Formula  Symmetry  Case  Theory  Result
Hg2CdTe2S  Cmc21  -  SCAN  volume 31 Å³/atom
trigonal Mn1 O6 Sn1 Te1  P321, trigonal  -  DFT-HSE06  computed least direct gap 2.22 eV
Sc3TiN4  R-3m  (01-18) surface  DFT-r2SCAN  work function 2.6 eV
Zr3Fe2Si3  Cmcm  -  DFT-r2SCAN  surface energy of the lowest termination of the easiest face 1.73 J/m²
tetragonal Bi2 Br1 O4 Sm1  P4/mmm, tetragonal  -  DFT-r2SCAN  formation energy -2.1 eV/atom
Co3Al2B2  Cmmm  -  r2SCAN+rVV10  largest atomic moment 0.83 μB; magnetisation 0.38 T; size of the spin polarisation at Fermi level 6 %; lead of parallel spins over the best other order 22 meV per magnetic atom
monoclinic As1 In1 Se1  C2/m, monoclinic  -  the single-layer tool (HSE06, on r2SCAN+rVV10's structure)  band gap of a free layer in HSE06 0.89 eV
monoclinic In31 Mo1 S32 Te16  Cm, monoclinic  -  r2SCAN+rVV10  bulk modulus 20 GPa